Simulation summary

r2SCAN-D4//ωB97X-D3(BJ) run on electron-induced heterolytic cleavage of gas-phase Si(CF₃) into the Si cation and the CF₃ anion (remark: not checked against measurements) finished: thermochemical threshold energy at 0 K = 9.45 eV
B2GP-PLYP-D3(BJ)//ωB97X-D3(BJ) run on the gas-phase dissociative ionization e⁻ + BF3(PMe3) → BF3 + PMe3⁺ + 2 e⁻ (remark: not checked against measurements) finished: thermochemical threshold energy at 0 K = 8.35 eV